Simulation summary

With SevenNet-0 (machine-learned potential), we obtain for Ag4 Au3 Mg2 (space group No. 12) a formation energy of -0.3 eV per atom.

With DFT-PBEsol, we obtain for Au3 Bi3 Se1 Te5 (space group No. 8) a formation energy of -0.1 eV per atom.

With DFT-PBEsol, we obtain for Hg2 Mg1 Te4 Zn1 (space group No. 115) a formation energy of -0.4 eV per atom.

Calculations on Si3NbHf2N6 (space group P3m1) with DFT-r2SCAN (remark: doubtful) yield a formation energy of -0.8 eV per atom.

Calculations on Cd2 Hg1 S2 Se1 (space group No. 44) with DFT-r2SCAN yield a formation energy of -0.6 eV per atom.

Calculations on MgSnF6 (space group P312) with DFT-HSE06 yield a formation energy of -3.0 eV per atom.

Calculations on P1 Si1 Zr3 (space group No. 63) with DFT-HSE06 yield a formation energy of -1.1 eV per atom.

With DFT-r2SCAN, we obtain for Ni1 Si2 Ta2 (space group No. 127) a formation energy of -0.5 eV per atom.